Calculated properties

MgZr2In (space group I4/mmm), neutral N_{i}, 32-atom host supercell, chemical potentials taken from the elemental phases
functional: HSE06 hybrid DFT
remark: doubtful: it includes the strain energy of another functional's geometry
formation energy: -2.54 eV

YRuIn3 (space group Pm-3m), neutral Ru_{In} (14-fold site), 30-atom host supercell, chemical potentials taken from the elemental phases
functional: HSE06 hybrid DFT
remark: doubtful: it includes the strain energy of another functional's geometry
formation energy: 1.68 eV

EuFe4Al8 (space group I4/mmm), neutral O_{i}, 26-atom host supercell, chemical potentials taken from the elemental phases
functional: DFT (PBEsol)
remark: doubtful: a label or description may not fit the structure that was computed
formation energy: -2.06 eV

CeNiB4 (space group I4/mmm), neutral V_{Ni}, 24-atom host supercell, chemical potentials taken from the elemental phases
functional: HSE06 hybrid DFT
remark: doubtful: it includes the strain energy of another functional's geometry
formation energy: 2.43 eV